DFT results

Compound & Space group & System & Method & Remark & Result \\
\hline
rutile tin dioxide & P4$_{2}$/mnm & Ge substitutional on Sn (Ge$_\text{Sn}$) & DD-RSH-CAM & the carriers may be the host's own; a charge may not be stable & maximum stable charge state 2 e \\
elementary step cyclo[CH(SiI$_{2}$)CHCHCHCH]_ads → cyclo[CH(SiI)CHCHCHCH]_ads + I_ads at the Si-terminated NbSi$_{2}$(10$\bar{1}$2) surface & - & - & harmonic transition-state theory on rev-vdW-DF2 & this method missed its lab check on barriers & log10 of the reverse rate constant in s⁻¹ at 300 °C, per site at unit coverages 8.6 \\
gaseous Hf(MeCp)(NMe2)3 & - & name: tris(dimethylamido)(methylcyclopentadienyl)hafnium & ωB97X-D3(BJ) & - & min. Hf-C distance (centre to ligand) 2.525 Å; max. central atom-ligand distance d(Hf-C) 2.551 Å; min. Hf-N distance (centre to ligand) 2.051 Å; max. central atom-ligand distance d(Hf-N) 2.064 Å; smallest MeCp-Hf-N angle 112 degrees; largest MeCp-Hf-N angle 117 degrees \\
aqueous-phase reaction [TiO(H$_{2}$O)$_{5}$]²⁺ + C$_{6}$H$_{8}$O$_{7}$ → [Ti(C$_{6}$H$_{7}$O$_{7}$)(OH)(H$_{2}$O)$_{3}$]²⁺ + 2 H$_{2}$O & - & ligand, in any protonation state: citrate & PBE0-D3(BJ)/SMD//B3LYP-D4 with 12 explicit outer waters & not checked against measurements, and ωB97M-V/SMD's mean absolute error on binding constants is 1.8 log units & log10(K$_{eq}$) at T = 25 °C 2.8 \\
alpha-Al2O3 & R-3c & N on O's site, charge 0, C2 symmetry & PBEsol at r2SCAN's lattice & - & mean N–Al distance (defect N to 2 Al neighbours) 1.884 Å \\
ordered Hf$_{0.5}$Zr$_{0.5}$O$_{2}$ & P$\bar{1}$ & W interstitial defect (W$_\text{i}$), atomically ordered alloy & DFT-HSE06 & a lower state may be missing; spin-orbit coupling matters here, and is left out; less sure for a partly filled d or f shell; the host's gap may be too narrow; this method missed its lab check & (2+/+) double donor level above the valence band 3.89 eV; (2+/+) double donor level below the conduction band 1.56 eV; (+/0) donor level above the valence band 4.30 eV; (+/0) donor level below the conduction band 1.15 eV \\
neutral Be atom interacting with a neutral Tl atom in vacuum & - & lowest electronic state found, relative to the separated-atom limit & scalar-relativistic LDA & not checked against measurements & interatomic potential at 0.15 Å 9330.7 eV; interatomic potential at 0.2 Å 5183.6 eV; interatomic potential at 0.25 Å 3208.5 eV; interatomic potential at 0.3 Å 2121.2 eV; interatomic potential at 0.35 Å 1451.3 eV; interatomic potential at 0.4 Å 1019.9 eV \\
gas-phase reaction Hf(NEtMe)(OMe)3 → HfH(OMe)3 + MeN=CHMe & - & - & PBE0-D3(BJ) & not checked against measurements; the saddle lies below the separated products & Δ‡H at 298 K (one step) 167.7 kJ/mol; ΔS‡ (298 K, 1 bar), one step -22 J/(mol K) \\
the aqueous cleavage of the Ge-Ge bond of Ge(GeH3)F2-GeH3 (a cluster model of germanium) by water & - & 3 further explicit waters, in pure water, direct path with no adduct & LC-ωPBE-D3(BJ)/SMD//B3LYP-D4 & this method missed its lab check & relative Gibbs energy of the pre-reactive complex (25 °C, separated reactants as zero) 25.6 kJ/mol; Gibbs energy of activation Δ‡G at 25 °C for step 1 (germanium–oxygen bond formation, germanium–germanium bond cleavage and hydrogen transfer) referenced to the separated reactants 158.7 kJ/mol; G(intermediate) − G(separated reactants) at 25 °C (bond broken, new group on the center) 144.9 kJ/mol; relative Gibbs energy of the post-reaction complex (25 °C, separated reactants as zero) 5.9 kJ/mol \\
InGaZnO$_{4}$ (amorphous, low density, 5.53 g/cm³) & - & O atom (bonded to 3 In and 1 Zn; 3.99 Å from the defect) at interstitial H (charge -1; as a hydroxyl; nearest metals Ga at 2.4 Å, Zn at 2.5 Å, Zn at 2.5 Å, Zn at 2.9 Å and Ga at 3.1 Å) & HSE06 on r2SCAN geometries & such values missed their lab check; a learned potential made the glass; it may ionize in a larger cell; metals trap two of the electrons, and in HSE06 such forms are almost never as stable as charge +1; includes a lasting rearrangement of the glass & C_Q(¹⁷O) 2.21 MHz \\
bixbyite In2O3 & Ia-3 & interstitial Cu, in the lowest form on its migration path & DFT-HSE06 & not checked against measurements & minimum principal component of the elastic dipole tensor, charge state +1, Fermi level at the valence band maximum (positive for expansion) 7.2 eV; intermediate principal value of the elastic dipole tensor (positive = expansive) for charge state +1, Fermi level at the VBM 14.2 eV; elastic dipole tensor, max. principal value (q = +1, E$_{F}$ at VBM, > 0 for expansion) 15.2 eV \\
monoclinic P21/c Hf$_{0.5}$Zr$_{0.5}$O$_{2}$ with 3.12% cation-site Ca doping and 1.56% of O sites vacant for charge compensation & - & Zr$_{16}$Hf$_{15}$CaO$_{63}$ SQS supercell, one configuration, matched to the polar phase's (001) plane at +1% biaxial strain, own lowest-energy orientation & DFT-PBEsol & not checked against measurements & shortest axis of the pseudocubic unit cell 5.089 Å; pseudocubic lattice parameter b$_{pc}$, with a$_{pc}$ ≤ b$_{pc}$ ≤ c$_{pc}$ 5.251 Å; longest cell edge in the pseudocubic setting 5.297 Å \\
Ga$_{2}$O$_{3}$ (amorphous) & - & Ga atom (bonded to 5 O; 3.10 Å from the defect) at interstitial H (charge +1; as a hydroxyl; nearest metals Ga at 2.4 Å, Ga at 2.6 Å, Ga at 2.6 Å, Ga at 3.1 Å and Ga at 3.4 Å) & DFT-r2SCAN & such values missed their lab check; a learned potential made the glass; includes a lasting rearrangement of the glass & C_Q (e²qQ/h) of ⁷¹Ga -16.0 MHz; η$_{Q}$ 0.40 \\
aqueous [Pb(C3H4N2)(H2O)3]²⁺ & - & distorted seesaw, singlet, ligand bound by 1 ring N, protonated at ring N; ligand, in any protonation state: imidazole & ωB97M-V/SMD//B3LYP-D4 with no outer waters & - & Wiberg bond index between Pb and the ring N of the ligand 0.42; smallest WBI between Pb and a coordinated water molecule 0.22; maximum Pb–OH₂ Wiberg bond index 0.27 \\
thermal ALD of TaN on N-terminated ε-TaN(10-11) from TaF5, then (CH3)2NNH2 & - & doses: 10 Pa for 2 s then 100 Pa for 10 s, with 5 s purges & a mean-field microkinetic model on r2SCAN+rVV10//rev-vdW-DF2 (worse than guessing on published processes) & this model missed its lab check; the model lacks some of a nitride's states, so a lack of growth may be false; no growth of TaN, with solid C favoured; that may be false, as this functional puts deposition too far uphill & net N gain per ALD cycle at a substrate temperature of 200 °C 0.00 atoms/nm²; net Ta gain per ALD cycle at a substrate temperature of 200 °C 0.00 atoms/nm²; net N gain per ALD cycle at a substrate temperature of 300 °C 0.00 atoms/nm²; net Ta gain per ALD cycle at a substrate temperature of 300 °C 0.00 atoms/nm²; net N gain per ALD cycle at a substrate temperature of 400 °C 0.00 atoms/nm²; net Ta gain per ALD cycle at a substrate temperature of 400 °C 0.00 atoms/nm² \\
a single Mo adatom on Si(111), with one F on each top Si atom & - & - & r2SCAN+rVV10 & functionals disagree on its spin; an idealized termination & shortest distance to an Si atom at the transition state of the lowest-barrier hop 2.25 Å; saddle-point height over the outermost atom of the clean surface, lowest-energy hopping path -0.98 Å; q$_{Bader}$(TS), lowest-barrier hop 0.31 e; abs(m$_{s}$) of the adatom from Hirshfeld partitioning, saddle point of the lowest-barrier hop 1.51 μ_B \\
a-In-Zn-O (cation ratio In:Zn = 5:1) & - & Zn atom (bonded to 4 O; 3.86 Å from the defect) at an O vacancy holding one H (charge +1; as H on metal; the missing O was bonded to 4 In; nearest metals In at 2.0 Å, In at 2.2 Å, In at 2.8 Å, In at 3.0 Å and In at 3.6 Å) & HSE06 on r2SCAN geometries & such values missed their lab check; a learned potential made the glass & ⁶⁷Zn C_Q -18.3 MHz \\
dissociation of adsorbed Al(CH$_{3}$)BrCl into Al(CH$_{3}$)Cl* and Br* on Al-terminated Al$_{3}$Ti(110) & - & - & rev-vdW-DF2 & - & length of the breaking Al-Br bond in the transition state 3.23 Å; transition-state imaginary-mode wavenumber with immobile slab atoms, sign dropped 42 cm-1; transition-state net Bader charge of the adsorbate -1.21 e; change in forward activation energy on including zero-point energy -0.01 eV \\
hydroxylated m-ZrO$_{2}$($\bar{1}$11) at a bridging OH coverage of 4.5 nm⁻² & - & surface O atom (bonded to 3 Zr, and to Zr of the adsorbate; 0.9 Å below the adsorbate-free surface's top heavy atom) beside the adsorbed product of the step O-Zr(NMe2)3* + O3 → O-Zr(NMe2)2(NMeCH2-OOOH)* (earlier: Zr(NMe2)4 binds at O-H and loses NMe2 as HNMe2), areal coverage of 0.75 per square nanometer & r2SCAN ΔSCF on r2SCAN+rVV10 geometries & its lab check passed, but had no case like this; the product may have lower forms & O 1s core-level binding energy (CLBE, from the surface's pre-adsorption vacuum level, aligned to one measured peak) 534.56 eV; O 1s binding energy shift relative to the substrate peak -0.10 eV; O 1s CLS in the initial-state approximation, relative to the substrate peak -0.03 eV; core-hole screening contribution to the O 1s BE shift relative to the substrate signal -0.07 eV \\
4H-silicon carbide & - & Cl substitutional on C (Cl$_\text{C}$), 4H polytype, charge 0, spin 1/2, on the hexagonal site of C, about Cs symmetry, nucleus: C with 4 Si at 1.83 to 1.91 Å, 1.83 Å from the atom with the most spin, mean of 2 alike & PBEsol on HSE06 geometries & - & isotropic ¹³C hyperfine coupling constant 23.8 MHz; b(¹³C) (where A∥ = a + 2b) 2.21 MHz; Voronoi spin population of the atom 0.033 electrons \\
the reaction CH* → C* + H* on Si-terminated Mo5Si3(110) & - & - & RPBE//rev-vdW-DF2 & not checked against measurements & energy change of the surface reaction, each species adsorbed on its own 0.69 eV \\
amorphous SiO$_{2}$ with 4.1×10¹⁴ OH/cm² & - & reaction O-H* + HfI4 → O-HfI3* + HI at a full inhibitor layer of acetic acid (bound by AcOH + OH* → C2H3O2* + H2O; 3.4 per nm²), less one molecule per cell,, 10 Pa gas pressure, 1.45 nm² cell & transition-state theory on HSE06-D3(BJ)//r2SCAN+rVV10 & not checked against measurements; an unconfirmed saddle; one patch of a glass that a learned potential made; the separated products may be too high; the slab has a lower form; with estimated vibrations & log10(net TOF / s⁻¹) at 150 °C, without competing reactions 4.0; log10(net TOF / s⁻¹) at 250 °C, without competing reactions 3.9; log10(net TOF / s⁻¹) at 350 °C, without competing reactions 3.9 \\
clean (10$\bar{1}$0)-oriented GaN surface & - & Cl atom (in ClH2Si; bonded to Si, and to Ga of the surface) of reacted SiH2Cl2 (split into ClH2Si (on Ga and N) and Cl (on Ga)), areal coverage of 1.01 per square nanometer & HSE06 ΔSCF on r2SCAN+rVV10 geometries & not checked against measurements; other products may be lower & Cl 2p3/2 XPS chemical shift referenced to the Cl atom bonded to Si in the free SiH$_{2}$Cl$_{2}$ molecule -1.35 eV \\
(0001)-oriented Ru with a (2×2) superstructure of hcp-bound O (one O per four surface Ru atoms) & - & reaction HfCl4 → HfCl3* + Cl*, A = 1.01 nm² per cell & RPBE//r2SCAN+rVV10 & not checked against measurements & ΔE$_{rxn}$ (separated reactants → adsorbed products, surface annealed) -0.36 eV \\